First-principles data

[EV93] rhombohedral ZnCd3STe3 (space group R3m): threshold energy for strong absorption (10 per micrometer) = 2.596 eV, reflectivity R(λ = 589 nm) = 24.65 %, n(589 nm) = 2.956, optical extinction coefficient at a wavelength of 589 nm = 0.207, n(193 nm) = 1.744, optical extinction coefficient at a wavelength of 193 nm = 2.172
[DFT-HSE06] tetragonal ZnSnO3 (zinc metastannate) (space group P4/mbm): threshold energy for strong absorption (10 per micrometer) = 4.018 eV, reflectivity R(λ = 589 nm) = 12.96 %, n(589 nm) = 2.125, optical extinction coefficient at a wavelength of 589 nm = 0.000, n(193 nm) = 2.175, optical extinction coefficient at a wavelength of 193 nm = 0.661
[rev-vdW-DF2] trigonal Sc2Ge2O5 (space group P-3m1) (remark: doubtful: the k-mesh, or the interpolation on it, may be too coarse): threshold energy for strong absorption (10 per micrometer) = 2.362 eV
[DFT-PBEsol] orthorhombic CsPbI3 (cesium lead iodide) (space group Cmcm), biaxial ε_∥ = +1.6%, (001) plane: threshold energy for strong absorption (10 per micrometer) = 2.602 eV, reflectivity R(λ = 589 nm) = 21.99 %, n(589 nm) = 2.766, optical extinction coefficient at a wavelength of 589 nm = 0.003, n(193 nm) = 1.818, optical extinction coefficient at a wavelength of 193 nm = 1.202 [experiment: unstrained CsPbI3 (phase not stated): refractive index 2.46 (at 435 nm)]
[mTASK] Sr2HfPtO6 (space group Fm-3m): threshold energy for strong absorption (10 per micrometer) = 4.603 eV, reflectivity R(λ = 589 nm) = 13.33 %, n(589 nm) = 2.150, optical extinction coefficient at a wavelength of 589 nm = 0.000, n(193 nm) = 2.196, optical extinction coefficient at a wavelength of 193 nm = 0.680
[DFT-PBEsol] tetragonal AuCs5O2Te (space group P4/mmm), under uniaxial strain of +0.75% in the [001] direction: threshold energy for strong absorption (10 per micrometer) = 2.565 eV, reflectivity R(λ = 589 nm) = 16.41 %, n(589 nm) = 2.360, optical extinction coefficient at a wavelength of 589 nm = 0.060, n(193 nm) = 1.571, optical extinction coefficient at a wavelength of 193 nm = 1.022
[DFT-PBEsol] monoclinic Cu2SO3 (space group P2_1/c), biaxial ε_∥ = +0.8%, (010) plane: threshold energy for strong absorption (10 per micrometer) = 2.282 eV, reflectivity R(λ = 589 nm) = 23.95 %, n(589 nm) = 2.874, optical extinction coefficient at a wavelength of 589 nm = 0.330, n(193 nm) = 1.861, optical extinction coefficient at a wavelength of 193 nm = 0.856
[r2SCAN-L] orthorhombic CS2 (carbon disulfide) (space group Cmce), at 2 GPa: threshold energy for strong absorption (10 per micrometer) = 3.049 eV, reflectivity R(λ = 589 nm) = 20.51 %, n(589 nm) = 2.655, optical extinction coefficient at a wavelength of 589 nm = 0.000, n(193 nm) = 1.427, optical extinction coefficient at a wavelength of 193 nm = 0.141
[DFT-r2SCAN] tetragonal In2Ba3O6 (space group I4/mmm): threshold energy for strong absorption (10 per micrometer) = 3.845 eV, reflectivity R(λ = 589 nm) = 16.09 %, n(589 nm) = 2.285, optical extinction coefficient at a wavelength of 589 nm = 0.317, n(193 nm) = 2.404, optical extinction coefficient at a wavelength of 193 nm = 0.839
[AK13] tetragonal Cu2BaGeS4 (space group I-42m): threshold energy for strong absorption (10 per micrometer) = 2.353 eV, reflectivity R(λ = 589 nm) = 23.21 %, n(589 nm) = 2.859, optical extinction coefficient at a wavelength of 589 nm = 0.030, n(193 nm) = 2.743, optical extinction coefficient at a wavelength of 193 nm = 1.078
[TASK] LaAlSiO5 (space group C2/c): threshold energy for strong absorption (10 per micrometer) = 7.251 eV, reflectivity R(λ = 589 nm) = 7.356 %, n(589 nm) = 1.744, optical extinction coefficient at a wavelength of 589 nm = 0.000, n(193 nm) = 2.046, optical extinction coefficient at a wavelength of 193 nm = 0.082
[DFT-r2SCAN] rhombohedral ZrAg3F7 (space group R3m): threshold energy for strong absorption (10 per micrometer) = 3.343 eV, reflectivity R(λ = 589 nm) = 9.213 %, n(589 nm) = 1.870, optical extinction coefficient at a wavelength of 589 nm = 0.045, n(193 nm) = 1.792, optical extinction coefficient at a wavelength of 193 nm = 0.397
[DFT-HSE06] Sn2STe (space group Amm2): threshold energy for strong absorption (10 per micrometer) = 1.004 eV, reflectivity R(λ = 589 nm) = 56.66 %, n(589 nm) = 4.144, optical extinction coefficient at a wavelength of 589 nm = 3.432, n(193 nm) = 1.043, optical extinction coefficient at a wavelength of 193 nm = 2.041
[DFT-r2SCAN] orthorhombic BiTaO4 (bismuth tantalate) (space group Cmcm): threshold energy for strong absorption (10 per micrometer) = 4.363 eV, reflectivity R(λ = 589 nm) = 13.45 %, n(589 nm) = 2.158, optical extinction coefficient at a wavelength of 589 nm = 0.000, n(193 nm) = 2.418, optical extinction coefficient at a wavelength of 193 nm = 1.063
[DFT-HSE06] tetragonal Pb3MgS2SeTe (space group I4mm): threshold energy for strong absorption (10 per micrometer) = 2.045 eV, reflectivity R(λ = 589 nm) = 41.22 %, n(589 nm) = 4.499, optical extinction coefficient at a wavelength of 589 nm = 0.612, n(193 nm) = 1.371, optical extinction coefficient at a wavelength of 193 nm = 1.921
[DFT-r2SCAN] cubic ordered Sr0.25Ca0.75Po (space group Pm-3m): threshold energy for strong absorption (10 per micrometer) = 2.805 eV, reflectivity R(λ = 589 nm) = 24.33 %, n(589 nm) = 2.947, optical extinction coefficient at a wavelength of 589 nm = 0.002, n(193 nm) = 1.401, optical extinction coefficient at a wavelength of 193 nm = 2.436